Simulation summary

Calculations on Ba2ScBiO6 (P4/mmm) with SevenNet-l3i5 (machine-learned potential) yield a volume of 15.5 Å3/atom.
Calculations on LiInO2 (P-6m2) with MACE-MPA-0 (machine-learned potential) yield a volume of 12.8 Å3/atom.